Calculated properties

YIrZn (No. 63); r²SCAN; volumetric mass density 10.18 g/cm³; average nearest-neighbor distance 2.709 Å; a-axis length 4.129 Å; lattice constant b 9.889 Å; cell parameter along the c axis 5.540 Å; average distance from the Ir site to its 11 nearest neighbors 2.887 Å
CdBi4Sb4Se (R3m); r²SCAN; volumetric mass density 6.076 g/cm³; average nearest-neighbor distance 2.885 Å; a-axis length 4.280 Å; cell parameter along the c axis 78.26 Å; average distance from the Bi site to its 4 nearest neighbors 3.208 Å
Cs3RbAuI2Cl (No. 6); r²SCAN; volumetric mass density 4.027 g/cm³; average nearest-neighbor distance 3.582 Å; a-axis length 9.031 Å; lattice constant b 5.196 Å; cell parameter along the c axis 9.037 Å; lattice parameter β (conventional cell) 109.3 °
Ba2Ru4Ge2AsP (No. 38); r²SCAN; volumetric mass density 7.384 g/cm³; average nearest-neighbor distance 2.559 Å; a-axis length 5.992 Å; lattice constant b 5.987 Å; cell parameter along the c axis 11.66 Å; mean bond length at the Ba site for 22-fold coordination 3.719 Å
Cd2AlPO2 (No. 36); r²SCAN; volumetric mass density 5.144 g/cm³; average nearest-neighbor distance 2.035 Å; a-axis length 10.22 Å; lattice constant b 6.449 Å; cell parameter along the c axis 6.169 Å; mean bond length at the P site for 2-fold coordination 2.347 Å
LaNi3Si (P4mm); r²SCAN; volumetric mass density 7.251 g/cm³; average nearest-neighbor distance 2.426 Å; a-axis length 4.044 Å; cell parameter along the c axis 4.804 Å; mean first-shell distance at the Ni site 2.286 Å
Ba3SrHf2S8 (C2); r²SCAN; volumetric mass density 4.349 g/cm³; average nearest-neighbor distance 2.575 Å; a-axis length 11.06 Å; lattice constant b 7.780 Å; cell parameter along the c axis 9.880 Å; lattice parameter β (conventional cell) 91.61 °
MgCdHg2Se4 (Cm); r²SCAN; volumetric mass density 6.214 g/cm³; average nearest-neighbor distance 2.624 Å; a-axis length 14.28 Å; lattice constant b 4.335 Å; cell parameter along the c axis 7.490 Å; lattice parameter β (conventional cell) 100.2 °
RhSn2 (No. 225); r²SCAN; volumetric mass density 8.818 g/cm³; average nearest-neighbor distance 2.751 Å; a-axis length 6.353 Å; average distance from the Rh site to its 8 nearest neighbors 2.751 Å [measured: RhSn2 (CoGe2 type): density 9.39 g/cm³ (low-temperature form)]
Hg2Cd3SSe4 (No. 44); PBEsol; volumetric mass density 6.518 g/cm³; average nearest-neighbor distance 2.594 Å; a-axis length 4.280 Å; lattice constant b 21.38 Å; cell parameter along the c axis 6.049 Å; average distance from the Hg site to its 4 nearest neighbors 2.647 Å
RbAu3Te2 (No. 164); r²SCAN; volumetric mass density 7.560 g/cm³; average nearest-neighbor distance 2.819 Å; a-axis length 6.351 Å; cell parameter along the c axis 5.858 Å; average distance from the Au site to its 6 nearest neighbors 2.990 Å
Mg2Zn2OTe3 (Cm); r²SCAN; volumetric mass density 4.799 g/cm³; average nearest-neighbor distance 2.310 Å; a-axis length 14.02 Å; lattice constant b 4.240 Å; cell parameter along the c axis 6.987 Å; lattice parameter β (conventional cell) 105.6 °
normal spinel magnesium gallate; HSE06; volumetric mass density 5.222 g/cm³; average nearest-neighbor distance 1.976 Å; a-axis length 8.337 Å; mean bond length at the Ga site for 6-fold coordination 1.994 Å [measured: density 5.298 g/cm³ (spinel, X-ray density), a = 8.282 Å (spinel)]
SrAg5Zn (No. 119); r²SCAN; volumetric mass density 8.291 g/cm³; average nearest-neighbor distance 2.808 Å; a-axis length 7.177 Å; cell parameter along the c axis 5.383 Å; average distance from the Zn site to its 10 nearest neighbors 2.880 Å
BeZn3S3Te (No. 156); r²SCAN; volumetric mass density 4.358 g/cm³; average nearest-neighbor distance 2.293 Å; a-axis length 3.853 Å; cell parameter along the c axis 12.71 Å; average distance from the Be site to its 4 nearest neighbors 2.255 Å
MgZn5S2Te4 (No. 8); HSE06; volumetric mass density 4.871 g/cm³; average nearest-neighbor distance 2.469 Å; a-axis length 7.277 Å; lattice constant b 12.60 Å; cell parameter along the c axis 7.277 Å; lattice parameter β (conventional cell) 109.0 °
ScLiS2 (No. 160); r²SCAN; volumetric mass density 2.428 g/cm³; average nearest-neighbor distance 2.452 Å; a-axis length 3.706 Å; cell parameter along the c axis 20.01 Å; average distance from the Li site to its 4 nearest neighbors 2.502 Å
Ca2PdPtH8 (No. 12); r²SCAN; volumetric mass density 5.003 g/cm³; average nearest-neighbor distance 1.784 Å; a-axis length 7.900 Å; lattice constant b 4.839 Å; cell parameter along the c axis 7.767 Å; lattice parameter β (conventional cell) 119.4 °
MgAu2Ga (No. 123); PBEsol; volumetric mass density 12.07 g/cm³; average nearest-neighbor distance 2.808 Å; a-axis length 4.336 Å; cell parameter along the c axis 3.570 Å; average distance from the Au site to its 12 nearest neighbors 2.894 Å
LiTaN2 (No. 166); r²SCAN; volumetric mass density 8.607 g/cm³; average nearest-neighbor distance 2.142 Å; a-axis length 3.085 Å; cell parameter along the c axis 15.16 Å; average distance from the Li site to its 6 nearest neighbors 2.279 Å
Ag2SiTe3 (No. 14); PBEsol; volumetric mass density 6.218 g/cm³; average nearest-neighbor distance 2.605 Å; a-axis length 7.088 Å; lattice constant b 7.264 Å; cell parameter along the c axis 14.64 Å; lattice parameter β (conventional cell) 117.4 °
MgHg2ZnTe4 (No. 25); r²SCAN; volumetric mass density 6.258 g/cm³; average nearest-neighbor distance 2.731 Å; a-axis length 4.550 Å; lattice constant b 9.129 Å; cell parameter along the c axis 6.396 Å; average distance from the Mg site to its 4 nearest neighbors 2.795 Å
NaZnAs (No. 186); PBEsol; volumetric mass density 4.805 g/cm³; average nearest-neighbor distance 2.649 Å; a-axis length 4.266 Å; cell parameter along the c axis 7.161 Å; average distance from the As site to its 10 nearest neighbors 2.890 Å
titanium(IV) sulfide (No. 14); r²SCAN; volumetric mass density 3.458 g/cm³; average nearest-neighbor distance 2.383 Å; a-axis length 5.906 Å; lattice constant b 6.006 Å; cell parameter along the c axis 6.149 Å; lattice parameter β (conventional cell) 99.48 ° [measured: TiS2 (C6, P-3m1): density 3.27 g/cm³]